## m-HfO<sub>2</sub>, Ir<sub>i</sub> center, total magnetic moment 1 μB for q = +2 and 0 μB for q = +1
r2SCAN meta-GGA results
remark: the host also self-traps holes; from an extrapolated curve; such barriers missed their lab check, and real ones can be far lower
ΔE<sub>b</sub> for hole capture, q = +1 (classical, from potential energy curves along the configuration coordinate): 0.18 eV